HSE06 hybrid DFT gives MgScGaO4 (R3m) a calculated smallest direct gap of 4.993 eV.
DFT (PBEsol) predicts that Sr2TiSnO6 (Pmm2) has a calculated smallest direct gap of 2.773 eV.